r2SCAN-D4/SMD//B3LYP-D4 run on the aqueous cleavage of the Si-H bond of SiH3-H by OH⁻, 3 further explicit waters, etchant at 1 mol/L, associative path (remark: this method missed its lab check) finished: Gibbs free energy barrier at 25 °C (largest rise from the reactants or any preceding minimum) = 60.7 kJ/mol, log10 of the per-bond transition state theory rate in s⁻¹ at 25 °C in 1 M etchant = 2.2
LC-ωPBE-D3(BJ)/SMD//B3LYP-D4 run on breaking of the Ga-N bond in [Ga(OH)3-NH2]⁻ (a model cluster for GaN under alkaline conditions) by H3PO4 in aqueous solution, 3 added explicit waters, c(etchant) = 1 mol/L, via initial addition of the new group to the metal (remark: this method missed its lab check; the metal has fewer neighbors than in many solids, so may react far more easily than its film; the metal may hold too few waters; ωB97M-V's barriers on metals are below measured ones) finished: Gibbs free energy barrier at 25 °C (largest rise from the reactants or any preceding minimum) = 38.9 kJ/mol, log10 of the per-bond transition state theory rate in s⁻¹ at 25 °C in 1 M etchant = 6.0
PBE0-D3(BJ)/SMD//B3LYP-D4 run on the aqueous cleavage of the Si-N bond of Si(NH2)2F-NHSiH3 (a cluster model of silicon nitride) by HF2⁻, 4 further explicit waters, etchant at 1 mol/L, an alternative to the lowest path found, associative path (remark: this method missed its lab check; ωB97M-V's Si-N barriers are far below those from measured etch rates) finished: Gibbs free energy barrier at 25 °C (largest rise from the reactants or any preceding minimum) = 48.0 kJ/mol
DLPNO-CCSD(T)/CBS//B3LYP-D4 plus ωB97M-V/SMD solvation run on reaction Si(OH)F2-SiH3 + H2O (Si-Si cleavage, aqueous, Si cluster model), +3 explicit H2O, pure H2O, associative, not the lowest path found (remark: this method missed its lab check) finished: Gibbs free energy barrier at 25 °C (largest rise from the reactants or any preceding minimum) = 112.4 kJ/mol
ωB97M-V/C-PCM//B3LYP-D4 run on Ge-Si bond breaking by HF(aq) in SiGe modeled as a GeHF2-SiH3 cluster, 1 M etchant, 3 more waters treated explicitly, associative channel, distinct from the lowest-lying path found (remark: this method missed its lab check; ωB97M-V's barriers for Ge and SiGe are far above those from measured etch rates) finished: Gibbs free energy barrier at 25 °C (largest rise from the reactants or any preceding minimum) = 192.1 kJ/mol
ωB97M-V/C-PCM//B3LYP-D4 run on aqueous cleavage of the Si-N bond of Si(OH)3-NHSiH3 (a cluster model of silicon nitride) by acetic acid, associative attack at 1 molar etchant, with 3 more water molecules included explicitly (remark: this method missed its lab check; ωB97M-V's Si-N barriers are far below those from measured etch rates) finished: Gibbs free energy barrier at 25 °C (largest rise from the reactants or any preceding minimum) = 55.4 kJ/mol, log10 of the per-bond transition state theory rate in s⁻¹ at 25 °C in 1 M etchant = 3.1
ωB97M-V/C-PCM//B3LYP-D4 run on reaction of OH⁻(aq) with the low-k SiOCH model cluster Si(OH)3-CH3 that cleaves the Si–C bond, associative attack at 1 molar etchant, with 3 more water molecules included explicitly (remark: this method missed its lab check) finished: Gibbs free energy barrier at 25 °C (largest rise from the reactants or any preceding minimum) = 117.6 kJ/mol, log10 of the per-bond transition state theory rate in s⁻¹ at 25 °C in 1 M etchant = -7.8
r2SCAN-D4/SMD//B3LYP-D4 run on aqueous cleavage of the Si-C bond of Si(OH)3-CH2OH (a cluster model of a low-k film, as made or after a plasma) by OH⁻, associative attack at 1 molar etchant, with 3 more water molecules included explicitly (remark: this method missed its lab check) finished: Gibbs free energy barrier at 25 °C (largest rise from the reactants or any preceding minimum) = 117.0 kJ/mol, log10 of the per-bond transition state theory rate in s⁻¹ at 25 °C in 1 M etchant = -7.7
ωB97M-V/SMD//B3LYP-D4 run on splitting of the Si–N linkage of Si(NH2)3-N(SiH3)2 (a molecular model of silicon nitride) by a pair of HF molecules in aqueous media, with 3 extra waters treated explicitly, 1 mol L⁻¹ preassembled etchant, via an associative path other than the lowest path identified (remark: this method missed its lab check; ωB97M-V's Si-N barriers are far below those from measured etch rates) finished: Gibbs free energy barrier at 25 °C (largest rise from the reactants or any preceding minimum) = 100.4 kJ/mol
ωB97M-V/C-PCM//B3LYP-D4 run on the aqueous cleavage of the B-O bond of B(OH)2-OSi(OH)3 (a cluster model of borosilicate glass) by H3PO4, 2 further explicit waters, etchant at 1 mol/L, associative path (remark: this method missed its lab check) finished: Gibbs free energy barrier at 25 °C (largest rise from the reactants or any preceding minimum) = 54.4 kJ/mol, log10 of the per-bond transition state theory rate in s⁻¹ at 25 °C in 1 M etchant = 3.3
r2SCAN-D4/SMD//B3LYP-D4 run on Si-O bond breaking by HCl(aq) in SiO2 modeled as a Si(OH)3-OSi(OH)3 cluster, 3 additional explicit water molecules, 1 M preassociated etchant, direct pathway without an adduct, not the lowest pathway found (remark: this method missed its lab check) finished: Gibbs free energy barrier at 25 °C (largest rise from the reactants or any preceding minimum) = 92.2 kJ/mol
PBE0-D3(BJ)/SMD//B3LYP-D4 run on Ti–O bond cleavage in the titanium silicate cluster model Ti(OH)3–OSi(OH)3 by aqueous H2O2 with the reagent's O–O bond left intact, 3 added explicit waters, c(etchant) = 1 mol/L, via initial addition of the new group to the metal (remark: this method missed its lab check; a lower path may exist; the metal has fewer neighbors than in many solids, so may react far more easily than its film; the metal may hold too few waters; ωB97M-V's barriers on metals are below measured ones; forms with a further bridge, which can be much lower, were left out) finished: Gibbs free energy barrier at 25 °C (largest rise from the reactants or any preceding minimum) = 47.0 kJ/mol, log10 of the per-bond transition state theory rate in s⁻¹ at 25 °C in 1 M etchant = 4.6
PBE0-D3(BJ)/SMD//B3LYP-D4 run on aqueous-phase oxidation of the silicon–germanium bond in Si(GeH3)(OH)2-GeH3 (a model cluster for SiGe) using H2O2 as the oxidant along with HF, 3 extra explicit H2O, preassociated etchant at 1 mol/L, multistep oxidation (remark: this method missed its lab check; ωB97M-V's barriers for Ge and SiGe are far above those from measured etch rates) finished: Gibbs free energy barrier at 25 °C (largest rise from the reactants or any preceding minimum) = 77.9 kJ/mol, log10 of the pseudo-first-order Eyring rate constant per bond in s⁻¹ at 25 °C and 1 mol/L preassociated etchant = -0.9
ωB97M-V/SMD//B3LYP-D4 run on Si-O bond breaking by HF(aq) in SiO2 modeled as a Si(OSiH3)3-OSiH3 cluster, associative attack at 1 molar etchant, with 3 more water molecules included explicitly (remark: this method missed its lab check) finished: Gibbs free energy barrier at 25 °C (largest rise from the reactants or any preceding minimum) = 65.1 kJ/mol, log10 of the per-bond transition state theory rate in s⁻¹ at 25 °C in 1 M etchant = 1.4, decimal logarithm of the second-order Eyring rate coefficient per bond in dm³ mol⁻¹ s⁻¹ at 25 °C and infinite dilution = 1.4
ωB97M-V/C-PCM//B3LYP-D4 run on aqueous cleavage of the Ge-Ge bond of Ge(GeH3)(OH)2-GeH3 (a cluster model of germanium) by F⁻ with NH4⁺, 3 additional explicit water molecules, 1 M preassociated etchant, direct pathway without an adduct, not the lowest pathway found (remark: this method missed its lab check; ωB97M-V's barriers for Ge and SiGe are far above those from measured etch rates) finished: Gibbs free energy barrier at 25 °C (largest rise from the reactants or any preceding minimum) = 112.5 kJ/mol
LC-ωPBE-D3(BJ)/SMD//B3LYP-D4 run on the aqueous cleavage of the Ge-O bond of GeH2(SiH3)-OH (a cluster model of SiGe) by F⁻, 3 further explicit waters, etchant at 1 mol/L, associative path (remark: this method missed its lab check; rough, as its top isn't a saddle) finished: Gibbs free energy barrier at 25 °C (largest rise from the reactants or any preceding minimum) = 86.9 kJ/mol, log10 of the per-bond transition state theory rate in s⁻¹ at 25 °C in 1 M etchant = -2.4
ωB97M-V/SMD//B3LYP-D4 run on the aqueous cleavage of the Si-O bond of Si(OH)3-OAl(OH)2(H2O) (a cluster model of a silicate of Al) by OH⁻, 3 further explicit waters, etchant at 1 mol/L, associative path (remark: this method missed its lab check; the metal has fewer neighbors than in many solids, so may react far more easily than its film; the metal may hold too few waters; forms with a further bridge, which can be much lower, were left out) finished: Gibbs free energy barrier at 25 °C (largest rise from the reactants or any preceding minimum) = 113.1 kJ/mol, log10 of the per-bond transition state theory rate in s⁻¹ at 25 °C in 1 M etchant = -7.0
ωB97M-V/SMD//B3LYP-D4 run on OH⁻-induced splitting of the Si–N bond of the water-solvated silicon nitride cluster Si(NHSiH3)2(OH)-NHSiH3, 1 M etchant, 3 more waters treated explicitly, associative channel, distinct from the lowest-lying path found (remark: this method missed its lab check; ωB97M-V's Si-N barriers are far below those from measured etch rates) finished: Gibbs free energy barrier at 25 °C (largest rise from the reactants or any preceding minimum) = 60.6 kJ/mol
LC-ωPBE-D3(BJ)/SMD//B3LYP-D4 run on aqueous cleavage of the B-O bond of [B(OH)2F-OSiH3]⁻ (a cluster model of borosilicate glass) by water (helped by H3PO4), dissociative reaction path, 1 M etchant, 3 added explicit waters (remark: this method missed its lab check) finished: Gibbs free energy barrier at 25 °C (largest rise from the reactants or any preceding minimum) = 34.1 kJ/mol, log10 of the per-bond transition state theory rate in s⁻¹ at 25 °C in 1 M etchant = 6.8
DLPNO-CCSD(T)/CBS//B3LYP-D4 plus ωB97M-V/SMD solvation run on the aqueous cleavage of the Si-O bond of SiH(OH)2-OSiH3 (a cluster model of hydrogen silsesquioxane) by HF, 3 further explicit waters, etchant at 1 mol/L, associative path (remark: this method missed its lab check) finished: Gibbs free energy barrier at 25 °C (largest rise from the reactants or any preceding minimum) = 62.4 kJ/mol, log10 of the per-bond transition state theory rate in s⁻¹ at 25 °C in 1 M etchant = 1.9
ωB97M-V/C-PCM//B3LYP-D4 run on reaction of the OH⁻ anion with B(OH)2–NHSiH3 (model compound for SiBN) that cleaves the B–N linkage in water, associative attack at 1 molar etchant, with 3 more water molecules included explicitly (remark: this method missed its lab check) finished: Gibbs free energy barrier at 25 °C (largest rise from the reactants or any preceding minimum) = 59.4 kJ/mol, log10 of the per-bond transition state theory rate in s⁻¹ at 25 °C in 1 M etchant = 2.4
LC-ωPBE-D3(BJ)/SMD//B3LYP-D4 run on Si–Cl bond-breaking reaction in water between NH3 and the Si(SiH3)3–Cl cluster model of halogen-etched Si, associative attack at 1 molar etchant, with 3 more water molecules included explicitly (remark: this method missed its lab check; rough, as its top isn't a saddle) finished: Gibbs free energy barrier at 25 °C (largest rise from the reactants or any preceding minimum) = 47.3 kJ/mol, log10 of the per-bond transition state theory rate in s⁻¹ at 25 °C in 1 M etchant = 4.5
LC-ωPBE-D3(BJ)/SMD//B3LYP-D4 run on aqueous-phase oxidation of the silicon–germanium bond in Si(GeH3)(OH)2-GeH3 (a model cluster for SiGe) using H2O2 as the oxidant along with NH3, 3 extra explicit H2O, preassociated etchant at 1 mol/L, multistep oxidation (remark: this method missed its lab check; ωB97M-V's barriers for Ge and SiGe are far above those from measured etch rates) finished: Gibbs free energy barrier at 25 °C (largest rise from the reactants or any preceding minimum) = 62.5 kJ/mol, log10 of the pseudo-first-order Eyring rate constant per bond in s⁻¹ at 25 °C and 1 mol/L preassociated etchant = 1.9
ωB97M-V/C-PCM//B3LYP-D4 run on Si–Si bond rupture in aqueous medium with HF2⁻ as the etching species (silicon represented by the cluster SiH2(SiH3)–SiH3), 1 M etchant, 3 more waters treated explicitly, associative channel, distinct from the lowest-lying path found (remark: this method missed its lab check) finished: Gibbs free energy barrier at 25 °C (largest rise from the reactants or any preceding minimum) = 111.5 kJ/mol